{"compound": "La-Ni-Zn compound La3NiZn", "space_group": "C2/m", "method": "DFT (r2SCAN)", "quadrupole coupling size (Zn) [MHz]": 3.54, "highest NQR line (Zn) [MHz]": 1.03}
{"compound": "cesium scandium titanium sulfide Cs2Sc2TiS6", "space_group": "C2/m", "method": "r2SCAN+rVV10", "quadrupole coupling size (Sc) [MHz]": 1.19, "highest NQR line (Sc) [MHz]": 0.248, "field gradient Vzz (Ti) [×10²¹ V/m²]": -0.32, "field gradient's asymmetry (Ti)": 0.43, "quadrupole coupling size (Ti) [MHz]": 1.90, "highest NQR line (Ti) [MHz]": 0.399}
{"compound": "Mg2MnMoO6", "space_group": "P1", "method": "r2SCAN+U", "quadrupole coupling size (Mo) [MHz]": 1.27, "highest NQR line (Mo) [MHz]": 0.344}
{"compound": "Na2MgThS4", "space_group": "P2/m", "method": "DFT (r2SCAN)", "quadrupole coupling size (Th) [MHz]": 1083, "highest NQR line (Th) [MHz]": 290}
{"compound": "BaSr2SiO", "space_group": "P4/mmm", "method": "r2SCAN+rVV10", "quadrupole coupling size (O) [MHz]": 1.37, "highest NQR line (O) [MHz]": 0.410}
{"compound": "lanthanum manganese iridium phosphide La2MnIr4P3", "space_group": "P-4m2", "method": "DFT (r2SCAN)", "quadrupole coupling size (Mn) [MHz]": 12.2, "highest NQR line (Mn) [MHz]": 3.65}
{"compound": "CsRb3Th2Te6", "space_group": "C2/m", "method": "r2SCAN+rVV10", "quadrupole coupling size (Th) [MHz]": 971, "highest NQR line (Th) [MHz]": 270}
{"compound": "C14H19NO3S", "space_group": "P-1", "method": "r2SCAN+rVV10", "quadrupole coupling size (S) [MHz]": 5.67, "highest NQR line (S) [MHz]": 2.87}
{"compound": "Ca2NiAu3Al4", "space_group": "P-4m2", "method": "DFT (r2SCAN)", "quadrupole coupling size (Ni) [MHz]": 1.45, "highest NQR line (Ni) [MHz]": 0.723}
{"compound": "LaZr2Rh2", "space_group": "I4/mmm", "method": "DFT (r2SCAN)", "quadrupole coupling size (Zr) [MHz]": 40.5, "highest NQR line (Zr) [MHz]": 12.2, "field gradient Vzz (Rh) [×10²¹ V/m²]": -8.65, "field gradient's asymmetry (Rh)": 0.00}
{"compound": "Cu-Au-In compound CuAu5In2", "space_group": "Pbam", "method": "DFT (r2SCAN)", "quadrupole coupling size (In) [MHz]": 51.3, "highest NQR line (In) [MHz]": 8.42}
{"compound": "TbAg3(CN)6·3H2O", "space_group": "P63/mcm", "method": "r2SCAN+rVV10", "quadrupole coupling size (O) [MHz]": 9.55, "highest NQR line (O) [MHz]": 2.67, "field gradient Vzz (N) [×10²¹ V/m²]": -7.16, "field gradient's asymmetry (N)": 0.06, "quadrupole coupling size (N) [MHz]": 3.54, "highest NQR line (N) [MHz]": 2.71}
{"compound": "Cr2GeTe6", "space_group": "P-31m", "method": "r2SCAN+rVV10", "quadrupole coupling size (Ge) [MHz]": 5.72, "highest NQR line (Ge) [MHz]": 0.953, "field gradient Vzz (Te) [×10²¹ V/m²]": 31.3, "field gradient's asymmetry (Te)": 0.36}
{"compound": "Mg2TiNbN4", "space_group": "P2/m", "method": "DFT (r2SCAN)", "quadrupole coupling size (Nb) [MHz]": 16.6, "highest NQR line (Nb) [MHz]": 2.60}
{"compound": "Sr-Mg-Pd-Al compound Sr2MgPd4Al3", "space_group": "P-4m2", "method": "DFT (r2SCAN)", "quadrupole coupling size (Mg) [MHz]": 5.46, "highest NQR line (Mg) [MHz]": 1.64}
{"compound": "La2Pd4Al5", "space_group": "Fmmm", "method": "DFT (r2SCAN)", "quadrupole coupling size (Pd) [MHz]": 38.1, "highest NQR line (Pd) [MHz]": 10.5}
{"compound": "CoIrAl2", "space_group": "P4/mmm", "method": "DFT (r2SCAN)", "quadrupole coupling size (Al) [MHz]": 3.68, "highest NQR line (Al) [MHz]": 0.998}
{"compound": "La2BiCuS5", "space_group": "Pnma", "method": "DFT (r2SCAN)", "quadrupole coupling size (Cu) [MHz]": 12.3, "highest NQR line (Cu) [MHz]": 6.84}
{"compound": "CuSbOS", "space_group": "P4/nmm", "method": "DFT (r2SCAN)", "quadrupole coupling size (Sb) [MHz]": 105, "highest NQR line (Sb) [MHz]": 31.5, "field gradient Vzz (O) [×10²¹ V/m²]": 0.019, "field gradient's asymmetry (O)": 0.00, "quadrupole coupling size (O) [MHz]": 0.012, "highest NQR line (O) [MHz]": 0.004}
{"compound": "Sc-In-Al compound Sc5InAl2", "space_group": "I4/mcm", "method": "DFT (r2SCAN)", "quadrupole coupling size (Al) [MHz]": 3.14, "highest NQR line (Al) [MHz]": 0.892}
{"compound": "scandium zirconium copper telluride Sc3Zr3CuTe2", "space_group": "P-62m", "method": "DFT (r2SCAN)", "quadrupole coupling size (Zr) [MHz]": 19.1, "highest NQR line (Zr) [MHz]": 5.52, "field gradient Vzz (Cu) [×10²¹ V/m²]": -3.22, "field gradient's asymmetry (Cu)": 0.00, "quadrupole coupling size (Cu) [MHz]": 17.1, "highest NQR line (Cu) [MHz]": 8.57}
{"compound": "SrAu2Al2", "space_group": "I4/mmm", "method": "DFT (r2SCAN)", "quadrupole coupling size (Al) [MHz]": 2.05, "highest NQR line (Al) [MHz]": 0.616}
{"compound": "La-Ru-Pd compound La2RuPd", "space_group": "Amm2", "method": "DFT (r2SCAN)", "quadrupole coupling size (Pd) [MHz]": 186, "highest NQR line (Pd) [MHz]": 54.3}
{"compound": "strontium nickel iridium germanide Sr2NiIrGe2", "space_group": "Ibam", "method": "r2SCAN+rVV10", "quadrupole coupling size (Ni) [MHz]": 8.16, "highest NQR line (Ni) [MHz]": 4.13, "field gradient Vzz (Ge) [×10²¹ V/m²]": 3.68, "field gradient's asymmetry (Ge)": 0.35, "quadrupole coupling size (Ge) [MHz]": 17.4, "highest NQR line (Ge) [MHz]": 2.88}